Calculated properties

| Crystal | System | Method | Remark | ΔEB(N 1s) vs. N bonded to 2 C and Si in gas-phase SiH2(NEt2)2 [eV] |
|---|---|---|---|---|
| dried amorphous SiO2, with strained, exposed Si and 1.4 free OH per nm² | N atom (bonded to 2 C and Si) of intact adsorbed SiH2(NEt2)2, coverage 0.69 per nm² | HSE06 ΔSCF on r2SCAN+rVV10 geometries | not checked against measurements; one small patch, and a learned potential made the glass; the surface is metastable, as it has a lower form; at best metastable, as a reacted form is lower | 1.12 |